Calculations on laurite (RuS2) (at 6 GPa) with r2SCAN yield a lattice parameter a of 5.573 Å, a density of 6.338 g cm⁻³, a mean nearest-neighbour distance of 2.219 Å, a shortest Ru–neighbor distance in the first coordination shell of 2.336 Å, a d_max from Ru to its first coordination shell of 2.336 Å and a volume change of -2.993 %. As measured, RuS2 (laurite, Pa-3) at ambient pressure has a density of 6.26 g/cm³ (298 K, X-ray cell volume). As measured, RuS2 (pyrite, Pa-3) at ambient pressure has a = 5.6 Å (298 K, X-ray diffraction).
With vdW-DF3-opt1, we obtain for RbCdP (P6_3/mmc, hexagonal) a Voigt–Reuss–Hill shear modulus of 21.55 GPa, a Young's modulus E in the Hill approximation of 53.15 GPa, a c11 of 91.66 GPa, a c12 of 33.56 GPa and a c13 of 11.81 GPa.